rhombohedral CrIrF$_{6}$ (No. 148) by r²SCAN+U => shear modulus 36 GPa, Young's modulus 89 GPa
Sr7LaTa6V2O24 (R3) by r²SCAN => shear modulus 76 GPa, Young's modulus 198 GPa